1. Co3PdSi4 in R3, Al substituting for Co, 1 in 12: PBEsol energy of substitution 2.48 eV
2. MgZn4O5 in R-3m, neutral Mg vacancy, 40-atom cell, from the pure elements: r2SCAN (remark: doubtful: it includes the strain energy of another functional's geometry) E$_{form}$ 7.72 eV